Computed values

crystal; space group; theory; result
orthorhombic ZrCoKS3; Cmcm; r²SCAN; E_f -1.46 eV per atom
Nb3AtBr7; P3m1; r2SCAN+rVV10; "Nb 4d electron count per atom (filled states) 4.0; Nb 4d-band center vs. VBM (occupied states) -2.92 eV; At 6p electron count per atom (filled states) 4.7; At 6p-band center vs. VBM (occupied states) -4.03 eV; Br 4p electron count per atom (filled states) 5.3; Br 4p-band center vs. VBM (occupied states) -4.12 eV"
orthorhombic Ga2ZrSc; Amm2; r²SCAN; "mean atoms-in-molecules (AIM) charge on Sc 1.51 e; mean atoms-in-molecules (AIM) charge on Zr 1.33 e; mean atoms-in-molecules (AIM) charge on Ga -1.42 e"
triclinic InCrBF6; P1; r2SCAN+U; "electron effective mass along a direction 4° from [110] 1.4 m_e; electron effective mass along a direction 15° from [101] 3.7 m_e; electron effective mass along a direction 11° from [1−1−1] 10 m_e"
monoclinic Ga2CuCa2; C2/m; r²SCAN; "EFG V_zz (Cu) 2.74 ×10²¹ V/m²; EFG asymmetry parameter η at the Cu site 0.51; absolute value of the nuclear quadrupole coupling constant of copper 14.6 MHz; highest zero-field quadrupole resonance frequency of the Cu nuclei 7.59 MHz"
orthorhombic MgSrBaAs2; Cmc2_1; r2SCAN+rVV10; effective mass of electrons 0.49 m_e
rhombohedral Y8CAs4S3; R-3m; r²SCAN; "nearest-neighbour bond length d(Y–C) 2.65 Å; nearest-neighbour bond length d(Y–As) 2.82 Å; nearest-neighbour bond length d(Y–S) 2.82 Å"
tetragonal ordered CaRh2Sn0.5Ge1.5; P-4m2; r²SCAN; "Drude plasma frequency 3.66 eV; root mean square (RMS) electron velocity on the Fermi surface 4.68 ×10⁵ m/s; resistivity–mean free path product (ρλ) 18.4 ×10⁻¹⁶ Ω m²; ω_p,min 2.36 eV; largest principal plasma frequency 4.16 eV; resistivity × MFP along the best axis 14.1 ×10⁻¹⁶ Ω m²"